ωB97M-V/C-PCM//B3LYP-D4 run on aqueous cleavage of the Ge-O bond of GeH(GeH3)2-OH (a cluster model of germanium) by water, model with 3 extra explicit waters, reacting associatively in pure water (remark: this method missed its lab check; in ωB97M-V/SMD it lies below a neighboring minimum, so is no barrier from that side) finished: G(TS1) − ΣG(isolated reactants) at 25 °C (Ge–O bond formation and 2 H transfers) = 103.0 kJ mol⁻¹, ΔG(TS2, Ge–O cleavage + 2 H transfers) vs. separated reactants at 25 °C = 103.4 kJ mol⁻¹